{"compound": "NbMo₃W₂CN₅", "space_group": "Pm, no. 6", "method": "DFT-r2SCAN", "near-Fermi-level density of states (DOS, window half-width ≈ 0.4 eV) [states/eV per atom]": 0.413, "energy of mixing ΔE_mix (reference states: NbW₅CN₅ and NbMo₅CN₅, both in space group Pm) [meV per atom]": -13.61}
{"compound": "HfZr₄C₅", "space_group": "C2/m, no. 12", "system": "Ta substituting for Zr (Ta_Zr) (site 1 of 2), 1 of 12 replaced", "method": "DFT-HSE06", "near-Fermi-level density of states (DOS, window half-width ≈ 0.4 eV) [states/eV per atom]": 0.115}
{"compound": "Hf₂Si", "space_group": "I4/mcm, no. 140", "method": "DFT-r2SCAN", "near-Fermi-level density of states (DOS, window half-width ≈ 0.4 eV) [states/eV per atom]": 0.394}
{"compound": "Ta₄FeCo", "space_group": "I422, no. 97", "system": "neutral Ta on the Fe site (Ta_Fe), 24-atom supercell", "method": "HISS", "near-Fermi-level density of states (DOS, window half-width ≈ 0.4 eV) [states/eV per atom]": 0.578}
{"compound": "In3Te", "space_group": "R-3m", "method": "DFT (LDA)", "near-Fermi-level density of states (DOS, window half-width ≈ 0.4 eV) [states/eV per atom]": 0.426}
{"compound": "BaCu₃O₄", "space_group": "Cmmm, no. 65", "system": "Au substituting for Cu (Au_Cu) (site 2 of 2), 1 of 12 replaced", "method": "DFT-r2SCAN", "near-Fermi-level density of states (DOS, window half-width ≈ 0.4 eV) [states/eV per atom]": 0.172, "spin polarization near EF [%]": -10.84, "total spin moment ms of the cell [μ_B]": 4.187, "largest on-site spin moment [μ_B]": 0.559}
{"compound": "YNiAl₅", "space_group": "P4/mmm, no. 123", "system": "Hf substituting for Y (Hf_Y), 1 of 4 replaced", "method": "DFT-PBEsol", "near-Fermi-level density of states (DOS, window half-width ≈ 0.4 eV) [states/eV per atom]": 0.331}
{"compound": "BaRu₄Sb₁₂", "space_group": "Im-3, no. 204", "method": "DFT-HSE06", "near-Fermi-level density of states (DOS, window half-width ≈ 0.4 eV) [states/eV per atom]": 0.491}
{"compound": "LiUN₂", "space_group": "I4₁/amd, no. 141", "system": "B substituting for N (B_N), 1 of 16 replaced", "method": "DFT-PBEsol", "near-Fermi-level density of states (DOS, window half-width ≈ 0.4 eV) [states/eV per atom]": 0.939, "spin polarization near EF [%]": 52.39, "total spin moment ms of the cell [μ_B]": 6, "largest on-site spin moment [μ_B]": 0.766}
{"compound": "Ba₂WAlO₆", "space_group": "I4/mmm, no. 139", "system": "neutral Ba vacancy (V_Ba), 30-atom supercell", "method": "DFT-PBEsol", "near-Fermi-level density of states (DOS, window half-width ≈ 0.4 eV) [states/eV per atom]": 0.317}
{"compound": "Hf₄CuZn", "space_group": "P4/mmm, no. 123", "system": "Fe substituting for Cu (Fe_Cu), 1 of 4 replaced", "method": "vdW-DF-cx", "near-Fermi-level density of states (DOS, window half-width ≈ 0.4 eV) [states/eV per atom]": 0.698, "spin polarization near EF [%]": -1.14, "total spin moment ms of the cell [μ_B]": 0.413, "largest on-site spin moment [μ_B]": 0.742}
{"compound": "Mn₃ZnC₂", "space_group": "P6₃/mmc, no. 194", "system": "Ni substituting for Mn (Ni_Mn) (3-fold site), 1 of 24 replaced", "method": "DFT-r2SCAN", "near-Fermi-level density of states (DOS, window half-width ≈ 0.4 eV) [states/eV per atom]": 0.424, "spin polarization near EF [%]": -27.01, "total spin moment ms of the cell [μ_B]": 54.4, "largest on-site spin moment [μ_B]": 2.705}
{"compound": "MnGa₁₂", "space_group": "Im-3, no. 204", "method": "DFT-r2SCAN", "near-Fermi-level density of states (DOS, window half-width ≈ 0.4 eV) [states/eV per atom]": 0.383, "spin polarization near EF [%]": -16.70, "largest on-site spin moment [μ_B]": 3.493}
{"compound": "La₈SiBi₅", "space_group": "I-4, no. 82", "system": "neutral Bi vacancy (V_Bi) (site 1 of 2), 28-atom supercell", "method": "DFT-HSE06", "near-Fermi-level density of states (DOS, window half-width ≈ 0.4 eV) [states/eV per atom]": 0.823}
{"compound": "PtBiSb", "space_group": "P2₁3, no. 198", "method": "r²SCAN+SOC", "near-Fermi-level density of states (DOS, window half-width ≈ 0.4 eV) [states/eV per atom]": 0.255}
{"compound": "6H-BaFeO3", "space_group": "P63/mmc", "system": "neutral Ba vacancy (site 2 of 2), 30-atom cell", "method": "DFT-PBEsol", "near-Fermi-level density of states (DOS, window half-width ≈ 0.4 eV) [states/eV per atom]": 0.332, "spin polarization near EF [%]": -4.46, "total spin moment ms of the cell [μ_B]": 20.38, "largest on-site spin moment [μ_B]": 3.469}
{"compound": "VAgGa", "space_group": "P4/nmm, no. 129", "system": "Ta substituting for vanadium (Ta_V), 1 of 8 replaced", "method": "DFT-PBEsol", "near-Fermi-level density of states (DOS, window half-width ≈ 0.4 eV) [states/eV per atom]": 0.483}
{"compound": "ZrFeCoIn", "space_group": "F-43m, no. 216", "method": "DFT-PBEsol", "remark": "doubtful: the average over energy may be far from the value at the Fermi level itself, and can even change the other way", "near-Fermi-level density of states (DOS, window half-width ≈ 0.4 eV) [states/eV per atom]": 0.696}
{"compound": "delafossite PtCoO₂", "system": "Be substituting for Pt (Be_Pt), 1 of 7 replaced", "method": "DFT-HSE06", "near-Fermi-level density of states (DOS, window half-width ≈ 0.4 eV) [states/eV per atom]": 0.081}
{"compound": "Al₄Hf₂ZrC₆", "space_group": "R3m, no. 160", "system": "N substituting for C (N_C) (site 2 of 6), 1 of 24 replaced", "method": "DFT-HSE06", "near-Fermi-level density of states (DOS, window half-width ≈ 0.4 eV) [states/eV per atom]": 0.065}
{"compound": "TaV5W6", "space_group": "Immm", "method": "DFT-PBEsol", "near-Fermi-level density of states (DOS, window half-width ≈ 0.4 eV) [states/eV per atom]": 0.834, "G_Hill [GPa]": 74.43, "aggregate Young's modulus Y (VRH) [GPa]": 204.0, "polycrystalline Poisson's ratio ν (Hill average)": 0.370, "longitudinal sound velocity vl (polycrystalline) [km/s]": 4.975, "S-wave velocity of the polycrystalline material [km/s]": 2.258}
{"compound": "NbW₂AlN₄", "space_group": "Pm, no. 6", "method": "r²SCAN-L", "near-Fermi-level density of states (DOS, window half-width ≈ 0.4 eV) [states/eV per atom]": 0.360}
{"compound": "MgHfAs", "space_group": "Fmmm, no. 69", "method": "optB88-vdW", "near-Fermi-level density of states (DOS, window half-width ≈ 0.4 eV) [states/eV per atom]": 0.407}
{"compound": "Ni₆AuZn₅", "space_group": "P2/m, no. 10", "system": "neutral Zn vacancy (V_Zn) (next to 8 Ni and 4 Zn), 24-atom supercell", "method": "rMS-RPBEl", "near-Fermi-level density of states (DOS, window half-width ≈ 0.4 eV) [states/eV per atom]": 0.638}